Computed values

HSE06 ΔSCF on r²SCAN+rVV10 geometries predicts that a surface Zn atom (bonded to 4 O; 2.5 Å below the adsorbate-free surface's top heavy atom) beside reacted ClF3 (split into ClF2O (with O from the slab, on In) and F (on In)) on OH-terminated amorphous InGaZnO4 (6.9 OH nm⁻²) (surface coverage 0.86 nm⁻²) (remark: its lab check passed, but had no case like this; one small patch, and a learned potential made the glass; the surface is metastable, as it has a lower form; other products may be lower) has a core-level Zn 2p3/2 binding-energy shift (relative to the substrate's own line) of 0.36 eV. r²SCAN ΔSCF on r²SCAN+rVV10 geometries predicts that a surface Zn atom (bonded to 3 O, and to S of the adsorbate; 1.1 Å below the adsorbate-free surface's top heavy atom) beside reacted H2S (split into SH (on Zn) and H (on O)) on hydroxyl-terminated wurtzite ZnO(0001) with bridging OH at a surface density of 5.6 nm⁻² (surface coverage 0.92 nm⁻²) (remark: its lab check passed, but had no case like this; the slab has an unscreened polarization field; the slab's own field lowers the top's lines by roughly 0.2 eV against the substrate's; other products may be lower) has a core-level Zn 2p3/2 binding-energy shift (relative to the substrate's own line) of 0.39 eV and an initial-state part of the Zn 2p3/2 shift (relative to the substrate's own line) of 0.44 eV.